Simulation summary

Task: estimate the r2SCAN on r2SCAN+rVV10 geometries result for 180° domain wall on (100) in ferroelectric orthorhombic Pca2_1 HfO₂ with Ce substituted for Hf at the wall (tetragonal component reversed, polar layers kept in register, charge 0, site (0, 0, 0) in fractional coordinates of the non-polar parent cell, 51 Å² of wall for each defect, switching path with O crossing the cation plane) (remark: not checked against measurements).
Answer: easier-direction activation barrier for a domain-wall step across the defect 0.009 eV, barrier to the wall stepping through the defect in the less favourable direction 0.274 eV, maximum cumulative energy rise as the domain wall passes the defect, easier direction 0.380 eV, highest overall energy barrier for domain-wall motion past the defect in the harder direction 0.427 eV and domain-wall motion barrier without the defect, for the same wall area 0.090 eV

Q: What does LDA on r2SCAN+rVV10 geometries give for 180° domain wall on (010) in ferroelectric orthorhombic Pca2_1 Hf₀.₅Zr₀.₅O₂ with Cr substituted for Hf at the wall (Pbca-like wall with tetragonal mode reversed and polar layers in registry, layered cation order along c, q = -1, defect at (0, 0, 0) in the nonpolar parent cell, one defect per 53 Å² of wall, wall motion with O passing through the cation plane) (remark: not checked against measurements; uncorrected for its images' field, which can attract the wall)?
A: The easier-direction activation barrier for a domain-wall step across the defect is 0.689 eV, the barrier to the wall stepping through the defect in the less favourable direction is 0.812 eV, the maximum cumulative energy rise as the domain wall passes the defect, easier direction is 0.893 eV and the highest overall energy barrier for domain-wall motion past the defect in the harder direction is 0.903 eV.

Task: estimate the r2SCAN+rVV10 result for Mg in place of Ga at the 180° domain wall on (11-20) in wurtzite GaN (the armchair inversion boundary, charge -1, one defect per 114 Å² of wall, wall moving held flat) (remark: not checked against measurements; uncorrected for its images' field, which can attract the wall).
Answer: easier-direction activation barrier for a domain-wall step across the defect 2.184 eV, barrier to the wall stepping through the defect in the less favourable direction 2.184 eV, maximum cumulative energy rise as the domain wall passes the defect, easier direction 2.304 eV and highest overall energy barrier for domain-wall motion past the defect in the harder direction 2.305 eV

Task: estimate the r2SCAN+rVV10 result for La in place of Hf at the 180° domain wall on (010) in polar orthorhombic (Pca21) HfO2 (with the tetragonal pattern reversed and the polar layers in register, which is locally Pbca, at -2% biaxial strain across the polar axis, charge -1, defect at (0, 0, 0) of the non-polar parent's cell, one defect per 52 Å² of wall, wall moving with oxygen crossing the cation plane) (remark: not checked against measurements; uncorrected for its images' field, which can attract the wall).
Answer: easier-direction activation barrier for a domain-wall step across the defect 0.700 eV, barrier to the wall stepping through the defect in the less favourable direction 0.819 eV, maximum cumulative energy rise as the domain wall passes the defect, easier direction 0.906 eV and highest overall energy barrier for domain-wall motion past the defect in the harder direction 0.976 eV